DFT results

| crystal | symmetry | system | functional | remark | result |
|---|---|---|---|---|---|
| ScPd5S | P4/mmm, #123 | neutral scandium on the palladium site (12-fold site), 28-atom cell, from the pure elements | r²SCAN | - | E_f 0.27 eV |
| cubic perovskite BaZrO3 | - | palladium on the zirconium site, 1 in 8 | OFR2 | doubtful: it includes the strain energy of another functional's geometry | substitution energy 9.17 eV |